formula	symmetry	case	theory	result
BiCu2	P6_3/mmc	constrained to the Cu2In lattice	r²SCAN	D(E) averaged from about 0.2 eV below to about 0.2 eV above EF 0.319 states/eV per atom
bcc copper	-	-	GGA-PBEsol	D(E) averaged from about 0.2 eV below to about 0.2 eV above EF 0.312 states/eV per atom; Fermi velocity averaged over the Fermi surface 10.67 10⁵ m/s; C11 161.9 GPa; C12 173.6 GPa; C44 120.2 GPa